First-principles data

## CdZn2AsI3 (#6)
r2SCAN+rVV10 shifted to the HSE06 gap results
refractive index at long wavelengths: 2.36
electronic permittivity: 5.59
refractive index at 589 nm: 2.56
birefringence at long wavelengths: 0.036
birefringence at 589 nm: 0.065
onset of direct absorption at 1 per μm: 2.44 eV

## Li2ReH9 (#8)
r2SCAN shifted to the HSE06 gap results
refractive index at long wavelengths: 1.86
electronic permittivity: 3.45
refractive index at 589 nm: 1.89
birefringence at long wavelengths: 0.033
birefringence at 589 nm: 0.036
Abbe number: 38

## BaSr2AlO4F (#140)
r2SCAN shifted to the HSE06 gap results
refractive index at long wavelengths: 1.78
electronic permittivity: 3.16
refractive index at 589 nm: 1.80
birefringence at long wavelengths: 0.016
birefringence at 589 nm: 0.018
Abbe number: 53

## ordered Sn0.5Ge0.5Se (#31)
r2SCAN+rVV10 shifted to the HSE06 gap results
refractive index at long wavelengths: 3.73
electronic permittivity: 13.9
refractive index at 589 nm: 5.15
birefringence at long wavelengths: 0.147
birefringence at 589 nm: 0.572
onset of direct absorption at 1 per μm: 1.47 eV